First-principles data

r²SCAN+rVV10 run on otherwise H-covered Si(001)-2×1 with rebonded SB steps, reaction SiH3Cl(g) → SiH3* + Cl* (dissociative adsorption) at the two atoms of the upper terrace's last dimer (bare Si and bare Si), 4.73 nm² cell (remark: this method missed its lab check on barriers) finished: activation barrier (from the adsorbed state) = 0.14 eV, transition-state energy (relative to the separated reactants) = -0.13 eV, reverse barrier = 2.19 eV, overall barrier (largest rise from any state to a later one) = 0.14 eV
r²SCAN on HSE06 geometries run on α-quartz SiO2 (P3221), P on O's site, charge 0, spin 1/2, about C1 symmetry, nucleus: P with 2 Si at 2.16 to 2.17 Å, part of the defect and with the most spin finished: net spin on the atom (in its Voronoi cell) = 0.784 electrons
DFT-PBEsol run on zinc- and titanium-codoped wurtzite GaN, with 8.33% and 8.33% of cation sites occupied, respectively, fully relaxed Ga40Zn4Ti4N48 supercell, one special quasi-random structure (remark: the same calculation in r2SCAN+rVV10 missed its lab check) finished: optical permittivity perpendicular to c = 6.29, optical permittivity along c = 6.67
RPBE//rev-vdW-DF2 run on HMe-amd adsorbed on Sc/Si-terminated ScSi(010) (axes c < a < b), HMe-amd: N,N'-dimethylacetamidine (remark: the same calculation in rev-vdW-DF2 missed its lab check; the program warned about an electronic state) finished: adsorption energy (negative if bound) = -0.56 eV, formation energy (against CH4(g), NH3(g) and H2(g)) = 4.76 eV
PBEsol + Boltzmann transport with a constant mean free path run on orthorhombic PdZr (Cmcm, orthorhombic), at the r2SCAN equilibrium geometry, lattice constants ordered a < c < b (remark: not checked against measurements; the lattice has imaginary phonons at 295 K in one or more functionals) finished: transverse orbital magnetoresistance Δρ/ρ (averaged over three axes, with field times mean free path at 100 T nm) = 1.3 %, transverse orbital magnetoresistance Δρ/ρ (averaged over three axes, with field times mean free path at 1000 T nm) = 37 %, longitudinal orbital magnetoresistance Δρ/ρ (averaged over three axes, with field times mean free path at 100 T nm) = 0.61 %, longitudinal orbital magnetoresistance Δρ/ρ (averaged over three axes, with field times mean free path at 1000 T nm) = 17 %
DFT-r2SCAN run on tetragonal molybdenum borosilicide (I4/mcm, tetragonal), relaxed using the r2SCAN functional finished: ballistic conductance per area (across the (001) plane) = 0.780 ×10¹⁵ S/m², ballistic conductance per area (across the (100) plane) = 0.678 ×10¹⁵ S/m², ballistic conductance per area (across the (110) plane) = 0.681 ×10¹⁵ S/m², ballistic conductance per area (across the (101) plane) = 0.734 ×10¹⁵ S/m², ballistic conductance per area (across the (111) plane) = 0.717 ×10¹⁵ S/m²
HSE06+rVV10 on r²SCAN+rVV10 geometries run on single Hf atom on S-deficient freestanding monolayer 1T-ZrS2, one S atom removed from the top surface (remark: the same calculation in r2SCAN+rVV10 missed its lab check; may not be converged) finished: energy relative to the free atom (at the transition state for passing through) = -3.80 eV, energy relative to an adatom on the pristine sheet (at the transition state for passing through) = 1.59 eV
DFT-r2SCAN run on Cu (Fm-3m), Al on Cu's site at the extrinsic stacking fault on (111) finished: Bader charge of Al (on the site nearest the fault plane) = 1.75 e, distance from Al to its nearest atom (on the site nearest the fault plane) = 2.542 Å, Bader charge of Al (far from the fault) = 1.75 e, distance from Al to its nearest atom (far from the fault) = 2.541 Å, relaxation volume (far from the fault) = 2.6 Å³
r²SCAN+rVV10 run on polar o-phase (Pca21) Hf0.5Zr0.5O2 (001) film with 6 layers of metal ions and vacuum on both sides, polar axis c, Hf and Zr in alternate planes, with 2 × (OH⁻ added on the positive face and H⁺ added on the negative face) per 26 Å² cell, faces named by its polarization as cut (remark: not checked against measurements; the film left that phase as it relaxed, and what it became depends on the search; sensitive to the arrangement of H; the k-mesh can miss a band edge) finished: ionisation energy (polarization's positive face) = 7.20 eV, ionisation energy (polarization's negative face) = 7.20 eV, electron affinity (polarization's positive face) = 2.76 eV, electron affinity (polarization's negative face) = 2.76 eV, calculated band gap (counting any surface states) = 4.44 eV
PBE0-D3(BJ)//ωB97X-D3(BJ) run on the gas-phase dissociative ionization e⁻ + GaBr3(NHMe2) → GaBr3⁺ + HNMe2 + 2 e⁻ (remark: not checked against measurements) finished: thermochemical threshold energy at 0 K = 11.74 eV
scalar-relativistic r²SCAN run on isolated neutral Ar–Ca atom pair, in the lowest electronic state located finished: highest occupied orbital energy (0.2 Å apart) = -4.82 eV, highest occupied orbital energy (0.25 Å apart) = -3.80 eV, highest occupied orbital energy (0.3 Å apart) = -3.24 eV, highest occupied orbital energy (0.35 Å apart) = -1.78 eV, highest occupied orbital energy (0.4 Å apart) = -2.20 eV, highest occupied orbital energy (0.45 Å apart) = -2.65 eV
rev-vdW-DF2//r²SCAN+rVV10 run on initially bare NiAl(110), after adsorbing 17.3 H per nm², reaction 1/2 H2(g) → H(surface), 0.92 nm² cell (remark: r2SCAN+rVV10 missed its lab check) finished: mean reaction energy (from zero up to this coverage) = -0.12 eV, mean reaction energy (from 13.0 per nm² up to this coverage) = 0.01 eV
optB88-vdW//rev-vdW-DF2 run on RuF2 adsorbed on Al-terminated RuAl(100) (remark: the same calculation in rev-vdW-DF2 missed its lab check) finished: formation energy (against Ru(s), HF(g) and H2(g)) = -1.73 eV
DD-r²SCAN run on orthorhombic disilicon dinitride oxide (Cmc21, orthorhombic), H_i center, overall spin moment 1 μB when the defect charge is 0, 0 μB when it is -1 (remark: one charge is never the lowest (negative U); such values missed their lab check) finished: vertical emission energy if radiative (electron capture at charge 0) = 1.47 eV, vertical photoionization energy (electron release from charge -1) = 6.42 eV, vertical emission energy if radiative (hole capture at charge -1) = 1.62 eV, vertical photoionization energy (hole release from charge 0) = 6.58 eV
DFT-r2SCAN run on monoclinic hafnium dioxide (P21/c, monoclinic), decohesion between adjacent (-111) planes, baddeleyite-type, setting with a < b < c and β = 100°, cut at an interlayer spacing of 0.67 Å, O termination on both faces finished: rigid separation energy (at a rigid opening of 0.15 Å) = 0.173 J/m², rigid separation energy (at a rigid opening of 0.3 Å) = 0.543 J/m², rigid separation energy (at a rigid opening of 0.4 Å) = 0.825 J/m², rigid separation energy (at a rigid opening of 0.45 Å) = 0.968 J/m², rigid separation energy (at a rigid opening of 0.6 Å) = 1.378 J/m², rigid separation energy (at a rigid opening of 0.8 Å) = 1.853 J/m²
scalar-relativistic r²SCAN run on isolated neutral H–Sr atom pair, in the lowest electronic state located finished: highest occupied orbital energy (1.2 Å apart) = -2.95 eV, highest occupied orbital energy (1.3 Å apart) = -2.92 eV, highest occupied orbital energy (1.4 Å apart) = -2.93 eV, highest occupied orbital energy (1.5 Å apart) = -2.96 eV, highest occupied orbital energy (1.6 Å apart) = -3.00 eV